First-principles data

compound, system, functional, remark, result
bare TiN(100) slab, "dicarbonyl(cyclopentadienyl)(ethyl)ruthenium adsorbed on a full inhibitor layer of acetic acid (bound by AcOH → C2H3O2* + ½ H2; 5.6 per nm²), slab cell with a surface area of 1.78 nm²", optB88-vdW//r2SCAN+rVV10, not checked against measurements, "molecular adsorption energy, E(surface + molecule) − E(surface) − E(molecule) -0.59 eV"
bare W(110), "reaction [C8H17S]* + Mo(CO)6 → [C8H17S]Mo(CO)5* + CO at a full inhibitor layer of 1-octanethiol (bound by OctSH → C8H17S* + ½ H2; 6.1 per nm²), 1.48 nm² cell, gas at 10 Pa", transition-state theory on optB88-vdW//r2SCAN+rVV10, "not checked against measurements; from a constrained structure, not a true saddle; the final products' energy is unknown; with estimated vibrations", "log₁₀ of the net reaction rate per surface site (s⁻¹) at 150 °C, side reactions ignored -59.5; log₁₀ of the net reaction rate per surface site (s⁻¹) at 250 °C, side reactions ignored -48.7; log₁₀ of the net reaction rate per surface site (s⁻¹) at 350 °C, side reactions ignored -41.2"
"amorphous MoO3 with 4.1 OH per nm² (a model of molybdenum's native oxide), carrying the product of O-H* + MoO2(acac)2 → O-MoO2(acac)* + Hacac", "reaction MoO2(acac)* + H2 → MoHO2* + Hacac, surface cell area 1.46 nm², p = 10 Pa", transition-state theory on rev-vdW-DF2//r2SCAN+rVV10, "not checked against measurements; from a constrained structure, not a true saddle; one patch of a glass that a learned potential made; the precursor's own reaction is doubtful; with estimated vibrations", "log₁₀ of the net reaction rate per surface site (s⁻¹) at 150 °C, side reactions ignored -16.0; log₁₀ of the net reaction rate per surface site (s⁻¹) at 250 °C, side reactions ignored -11.4; log₁₀ of the net reaction rate per surface site (s⁻¹) at 350 °C, side reactions ignored -8.4; log₁₀ of the net reaction rate per surface site (s⁻¹) at 450 °C, side reactions ignored -6.3"
"Si(100)-(2×1), with one H on each dimer atom, carrying the product of Mo(C6H6)2 → Mo(C6H6)* + C6H6", "reaction Mo(C6H6)* + H2 → Mo(H2)* + C6H6 (with further changes of bonds, with the co-reactant's H-H bond parted), slab cell with a surface area of 1.18 nm²", optB88-vdW//r2SCAN+rVV10, not checked against measurements; a lower path may exist; other bonds change too; the precursor's own reaction is doubtful; the products lie above the transition state; the reference surface isn't in its lowest form; the reference surface relaxed to a lower form; the saddle covers only an earlier part of the step, "transition-state level, with the zero of energy at the separated reactants 0.19 eV"
α-cristobalite SiO2(101) with a surface Si-H density of 4.9 nm⁻², "RuO4 adsorbed, slab cell with a surface area of 1.63 nm²", optB88-vdW//r2SCAN+rVV10, "not checked against measurements; a lower, reacted state exists", "molecular adsorption energy, E(surface + molecule) − E(surface) − E(molecule) -0.36 eV"
F-terminated amorphous HfO2 (6.7 F nm⁻²), "bis(ethylcyclopentadienyl)ruthenium adsorbed on a full inhibitor layer of aniline (bound by aniline → aniline*; 3.3 per nm²), less one molecule per cell,, surface cell area 1.19 nm², p = 10 Pa", transition-state theory on optB88-vdW//r2SCAN+rVV10, not checked against measurements; one patch of a glass that a learned potential made; the slab has a lower form; with estimated vibrations, "log₁₀ of the equilibrium fractional surface coverage of the undissociated molecule at 250 °C, reactions excluded -2.0"
Mo(110) with a (2×1) array of threefold-coordinated O adatoms at a coverage of 0.5 ML, "reaction [C6H6N]* + Hf(NMe2)4 → NMe2* + [C6H6N]Hf(NMe2)3 (Hf(NMe2)4 = tetrakis(dimethylamido)hafnium) at a full inhibitor layer of aniline (bound by aniline → C6H6N* + ½ H2; 3.9 per nm²), surface cell area 1.82 nm², p = 10 Pa", transition-state theory on optB88-vdW//r2SCAN+rVV10, "not checked against measurements; from a constrained structure, not a true saddle; the final products' energy is unknown; with estimated vibrations", "log₁₀ of the net reaction rate per surface site (s⁻¹) at 150 °C, side reactions ignored -38.2; log₁₀ of the net reaction rate per surface site (s⁻¹) at 250 °C, side reactions ignored -32.3; log₁₀ of the net reaction rate per surface site (s⁻¹) at 350 °C, side reactions ignored -28.3"
clean ruthenium (0001) surface, "reaction Ru(acac)2(CO)2 → Ru(acac)(CO)2* + acac* (Ru(acac)2(CO)2 = bis(acetylacetonato)dicarbonylruthenium) at a full inhibitor layer of acetic acid (bound by AcOH → C2H3O2* + ½ H2; 7.6 per nm²), surface cell area 1.57 nm², p = 10 Pa", transition-state theory on rev-vdW-DF2//r2SCAN+rVV10, "not checked against measurements; a surface atom is drawn up, over an unknown barrier; from a constrained structure, not a true saddle; the final products' energy is unknown; with estimated vibrations", "log₁₀ of the net reaction rate per surface site (s⁻¹) at 150 °C, side reactions ignored -88.0; log₁₀ of the net reaction rate per surface site (s⁻¹) at 250 °C, side reactions ignored -71.9; log₁₀ of the net reaction rate per surface site (s⁻¹) at 350 °C, side reactions ignored -60.9"
a-Al2O3 (7.2 OH/nm²), "reaction MoF6 → MoF5* + F* at a full inhibitor layer of (dimethylamino)trimethylsilane (bound by SiMe3(NMe2) + H* → SiC3H9* + C2H7N; 2.7 per nm²), surface cell area 1.11 nm², p = 10 Pa", transition-state theory on HSE06-D3(BJ)//r2SCAN+rVV10, not checked against measurements; one patch of a glass that a learned potential made; the slab has a lower form; with estimated vibrations, "log10 of the surface reaction rate constant relative to the adsorbed state, k in s⁻¹, T = 400 °C -7.5"
clean copper (111) surface, "reaction [C2H3O2]* + Ru(PhEt)(Et-chd) → [C2H3O2]Ru(PhEt)* + Et-chd (Ru(PhEt)(Et-chd) = (1-ethyl-1,4-cyclohexadiene)(ethylbenzene)ruthenium) at a full inhibitor layer of acetic acid (bound by AcOH → C2H3O2* + ½ H2; 6.7 per nm²), less one molecule per cell,, slab cell with a surface area of 1.48 nm²", r2SCAN+rVV10, "not checked against measurements; from a constrained structure, not a true saddle; the products lie above the transition state", "transition-state level, with the zero of energy at the separated reactants 0.76 eV"
amorphous TiO2 slab with a surface OH density of 4.1 nm⁻² after a single ligand exchange between Mo(NMe2)4 and O-H* giving O-Mo(NMe2)3* and Me2NH, "H2 adsorbed, slab cell with a surface area of 1.46 nm²", transition-state theory on optB88-vdW//r2SCAN+rVV10, not checked against measurements; one patch of a glass that a learned potential made; the precursor's own reaction is doubtful, log10 of the first-order rate constant for molecular desorption in s⁻¹ at 150 °C 12.6; log10 of the first-order rate constant for molecular desorption in s⁻¹ at 250 °C 12.6; log10 of the first-order rate constant for molecular desorption in s⁻¹ at 350 °C 12.5; log10 of the first-order rate constant for molecular desorption in s⁻¹ at 450 °C 12.5
"wurtzite CoO(0001) with 5.7 bridging OH per nm² (a model of cobalt's native oxide), carrying the product of O-H* + Mo(NtBu)2(NMe2)2 → O-Mo(NtBu)2(NMe2)* + HNMe2", "reaction Mo(NtBu)2(NMe2)* + H2 → MoH(NtBu)(NHtBu)(NMe2)*, surface cell area 1.40 nm², p = 10 Pa", transition-state theory on optB88-vdW//r2SCAN+rVV10, not checked against measurements; the reference surface relaxed to a lower form; this method nearly closes the oxide's gap, "Arrhenius Ea of the reaction from the adsorbed state at 250 °C 1.12 eV; log10 of the surface reaction rate constant relative to the adsorbed state, k in s⁻¹, T = 250 °C -1.1; log10(k_rev/s⁻¹) at 250 °C 2.7; log10 of the forward turnover frequency in s⁻¹ at 250 °C, neglecting the reverse reaction -8.1"